normal spinel dimagnesium titanate / r2SCAN meta-GGA / computed band gap 5.00 eV
PbSe4Sr3 (space group Pm-3m) / derived from a search for surface states (r2SCAN+rVV10) / share of the crystal's semilocal gap that the face keeps 74 %